{"compound": "ordered Sc0.125Al0.875N", "space_group": "Cm, monoclinic", "system": "Mn substituting for Al (Mn_Al), atomically ordered alloy, substitution at the 2a Wyckoff site, 4 neighbouring N atoms, average site–N distance 1.91 Å", "method": "r²SCAN", "Mn local moment for q = 0 (PAW sphere) [μB]": 3.58, "Mn local moment for q = -1 (PAW sphere) [μB]": 4.26}